First-principles data

Br8Ca4Hg in C2/m
functional: r2SCAN+rVV10
DOS effective mass m_d* of the conduction band: 1.5 m₀
effective density of states in the conduction band at 300 K: 4.4e+19 per cm³
energy separation to the next conduction band: 0.08 eV
m_h*: 2.9 m₀
valence-band density-of-states effective mass: 6.6 m₀
N_V (300 K): 4.2e+20 per cm³

Cl8Na2PaPb in P2/m
functional: r2SCAN+rVV10
DOS effective mass m_d* of the conduction band: 12 m₀
effective density of states in the conduction band at 300 K: 1.1e+21 per cm³
separation between the lowest conduction band and the next one of the same spin: 0.00 eV
energy offset to the CBM of the other spin channel: 0.30 eV
valence-band density-of-states effective mass: 19 m₀
N_V (300 K): 2.1e+21 per cm³

Cl6In2MnTl2 in C2/m
functional: r2SCAN+U+rVV10
DOS effective mass m_d* of the conduction band: 0.63 m₀
effective density of states in the conduction band at 300 K: 1.3e+19 per cm³
separation between the lowest conduction band and the next one of the same spin: 0.39 eV
m_h*: 1.1 m₀
valence-band density-of-states effective mass: 1.9 m₀
N_V (300 K): 6.6e+19 per cm³

TlCaSeI in R3m
functional: r2SCAN+rVV10
DOS effective mass m_d* of the conduction band: 3.2 m₀
effective density of states in the conduction band at 300 K: 1.4e+20 per cm³
energy separation to the next conduction band: 0.77 eV
m_h*: 0.52 m₀
valence-band density-of-states effective mass: 0.58 m₀
N_V (300 K): 1.1e+19 per cm³

O4PRh in Imma
functional: DFT (r2SCAN)
DOS effective mass m_d* of the conduction band: 2.9 m₀
effective density of states in the conduction band at 300 K: 1.3e+20 per cm³
energy separation to the next conduction band: 0.06 eV
m_h*: 3.6 m₀
valence-band density-of-states effective mass: 4.7 m₀
N_V (300 K): 2.6e+20 per cm³

Y2GeSe4 in Fd-3m
functional: r2SCAN+rVV10
DOS effective mass m_d* of the conduction band: 3.1 m₀
effective density of states in the conduction band at 300 K: 1.4e+20 per cm³
energy separation to the next conduction band: 0.00 eV
m_h*: 0.53 m₀
valence-band density-of-states effective mass: 4.2 m₀
N_V (300 K): 2.1e+20 per cm³

AcCl2NaO in P4/nmm
functional: DFT (r2SCAN)
DOS effective mass m_d* of the conduction band: 1.3 m₀
effective density of states in the conduction band at 300 K: 3.7e+19 per cm³
energy separation to the next conduction band: 0.23 eV
m_h*: 2.2 m₀
valence-band density-of-states effective mass: 8.1 m₀
N_V (300 K): 5.7e+20 per cm³

FO12Sc3Se4 in P63
functional: DFT (r2SCAN)
DOS effective mass m_d* of the conduction band: 15 m₀
effective density of states in the conduction band at 300 K: 1.5e+21 per cm³
energy separation to the next conduction band: 0.00 eV
m_h*: 11 m₀
valence-band density-of-states effective mass: 12 m₀
N_V (300 K): 9.9e+20 per cm³

AgBO2 in Cc
functional: DFT (r2SCAN)
DOS effective mass m_d* of the conduction band: 0.88 m₀
effective density of states in the conduction band at 300 K: 2.1e+19 per cm³
energy separation to the next conduction band: 2.40 eV
m_h*: 1.2 m₀
valence-band density-of-states effective mass: 1.8 m₀
N_V (300 K): 6.1e+19 per cm³

Ag6As2O13V2 in C2/c
functional: DFT (r2SCAN)
DOS effective mass m_d* of the conduction band: 4.3 m₀
effective density of states in the conduction band at 300 K: 2.3e+20 per cm³
energy separation to the next conduction band: 0.00 eV
m_h*: 14 m₀
valence-band density-of-states effective mass: 9.0 m₀
N_V (300 K): 6.8e+20 per cm³

NiO8PdV2 in P-3m1
functional: r2SCAN+U
DOS effective mass m_d* of the conduction band: 16 m₀
effective density of states in the conduction band at 300 K: 1.7e+21 per cm³
separation between the lowest conduction band and the next one of the same spin: 0.00 eV
energy offset to the CBM of the other spin channel: 0.02 eV
m_h*: 2.1 m₀
valence-band density-of-states effective mass: 2.6 m₀

FSe in P1
functional: r2SCAN+rVV10
DOS effective mass m_d* of the conduction band: 4.6 m₀
effective density of states in the conduction band at 300 K: 2.5e+20 per cm³
energy separation to the next conduction band: 0.15 eV
m_h*: 1.6 m₀
valence-band density-of-states effective mass: 4.8 m₀
N_V (300 K): 2.6e+20 per cm³

AsAuO4 in C2/c
functional: DFT (r2SCAN)
DOS effective mass m_d* of the conduction band: 5.2 m₀
effective density of states in the conduction band at 300 K: 3e+20 per cm³
energy separation to the next conduction band: 0.00 eV
m_h*: 2.7 m₀
valence-band density-of-states effective mass: 3.5 m₀
N_V (300 K): 1.6e+20 per cm³

AgO6Sb2 in C2/m
functional: DFT (r2SCAN)
DOS effective mass m_d* of the conduction band: 2.8 m₀
effective density of states in the conduction band at 300 K: 1.2e+20 per cm³
separation between the lowest conduction band and the next one of the same spin: 2.22 eV
m_h*: 1.3 m₀
valence-band density-of-states effective mass: 3.0 m₀
N_V (300 K): 1.3e+20 per cm³

Ca2ZnRhO6 in P21/c
functional: DFT (r2SCAN)
DOS effective mass m_d* of the conduction band: 3.9 m₀
effective density of states in the conduction band at 300 K: 2e+20 per cm³
separation between the lowest conduction band and the next one of the same spin: 0.03 eV
m_h*: 4.4 m₀
valence-band density-of-states effective mass: 5.4 m₀
N_V (300 K): 3.1e+20 per cm³

Cs2Zn5(HPO4)6·4H2O in P-1
functional: r2SCAN+rVV10
DOS effective mass m_d* of the conduction band: 0.51 m₀
effective density of states in the conduction band at 300 K: 9.1e+18 per cm³
energy separation to the next conduction band: 1.92 eV
m_h*: 26 m₀
valence-band density-of-states effective mass: 16 m₀
N_V (300 K): 1.6e+21 per cm³